Simulation summary

LDA on r2SCAN+rVV10 geometries predicts that a free-standing ZrO2 slab (parent phase: polar orthorhombic Pca21, orientation: (001), cation layers: 6) (P along c, 1×2 supercell, 2 × (OH⁻ on the P+ face, H⁺ on the P− face), 1 Al_Zr and 1 F_O per 53 Å² cell, dopants in the surface cation layer of the P+ face) (remark: the same calculation in r2SCAN+rVV10 missed its lab check; includes a rearrangement of a face with the dopants in the middle) has a dopant site energy relative to the mid-film position (negative = more stable) of -0.925 eV per Al.